The etch step (*O)2SiF2 + H2O(g) → (*O)SiF2(OH) + *OH (H2O breaking the Si-O back bond) on amorphous SiO₂ with a surface OH concentration of 4.1 × 10¹⁴ cm⁻² (Si site with initial d(Si–F) = 1.58, 1.58 Å and d(Si–O) = 1.59, 1.61 Å, 1.45 nm² supercell) was studied in r2SCAN+rVV10 (remark: one patch of a glass that a learned potential made; one site of one small amorphous model; the reference surface relaxed to a lower form; the surface is metastable, as it has a lower form), where its new silicon–oxygen bond length in the product equals 1.60 angstrom and its new oxygen–hydrogen bond length in the product equals 0.96 angstrom.
The etch step (*O)(*Si)(*SiH)SiH + H2O2(g) → (*O)(*SiH)SiH(OH) + *Si(OH) (H2O2 breaking the Si-Si back bond; O inserted in one of its back bonds) on Si(100)-(2×1), with one H on each dimer atom (1.18 nm² cell) was studied in r2SCAN+rVV10, where its length of the new Si-O bond in the product (shorter of two) equals 1.63 Å and its length of the new Si-O bond in the product (longer of two) equals 1.66 Å.